Computed values

sapphire (Al2O3), C-for-O substitution complexed with a Ca-for-Al substitution, charge -1, spin 1, about C1 symmetry, nucleus: Al with 5 O at 1.87 to 2.03 Å and 1 C at 1.91 Å, 1.91 Å from the atom with the most spin
functional: DD-PBE0 on HSE06 geometries
remark: the isotropic part lacks core polarization
isotropic component of the aluminum-27 hyperfine interaction: -32.9 MHz
²⁷Al dipolar hyperfine coupling b (A_∥ = a_iso + 2b): 1.03 MHz